DFT results

ordered Rb$_{2}$MgI$_{0.5}$Cl$_{0.5}$Br$_{3}$ in C2/m by r2SCAN => mean atomic volume 35.1 A^3/atom
Ru$_{2}$CoNiAl$_{4}$ in I4/mmm by SevenNet-l3i5 (machine-learned potential) => mean atomic volume 12.9 A^3/atom
Pd$_{5}$Ni$_{7}$ in Cmmm by EAM (force field) => mean atomic volume 12.8 A^3/atom
ordered SrCuSc$_{0.75}$Al$_{0.25}$N in I4mm by PBEsol => mean atomic volume 18.6 A^3/atom